Computed values

Crystal; Space group; Case; Theory; Remark; Result
Ti4GeSb2; I4/mcm; (110) surface; RPBE; on (110), next to Ti; "dissociative adsorption barrier of gas-phase NH3 (RPBE) 0.01 eV; ΔE‡(NH3* dissociation, RPBE) 0.61 eV; transition-state energy E_TS for dissociative adsorption of NH3 with the RPBE functional 0.006 eV"
CrB-type SiY(010); -; -; RPBE; on (010), N next to Y, H to Si and Y; "dissociative adsorption barrier of gas-phase NH3 (RPBE) 0.41 eV; ΔE‡(NH3* dissociation, RPBE) 1.05 eV; transition-state energy E_TS for dissociative adsorption of NH3 with the RPBE functional 0.405 eV; final-state energy E_FS for NH3 dissociation (adjacent fragments, RPBE) -0.76 eV"
Sc3SiTe2; C2/m; (131) surface; RPBE; on (131), N next to Sc, H to Sc and Si; "dissociative adsorption barrier of gas-phase NH3 (RPBE) 0.34 eV; ΔE‡(NH3* dissociation, RPBE) 1.10 eV; transition-state energy E_TS for dissociative adsorption of NH3 with the RPBE functional 0.336 eV; final-state energy E_FS for NH3 dissociation (adjacent fragments, RPBE) -0.23 eV"